Computed values

Cd2ZnO3 [Imm2] by HSE06 hybrid DFT => E_f -1.16 eV per atom
calcium cadmium oxide (CaCd2O3) [P-3m1] by r2SCAN meta-GGA => E_f -1.93 eV per atom
Mg2GeN2 [P42/mbc] by r2SCAN meta-GGA => E_f -0.63 eV per atom
hafnium titanium cadmium nitride (HfTiCdN) [P-3m1], spin-unpolarized by r²SCAN+rVV10 => E_f -1.08 eV per atom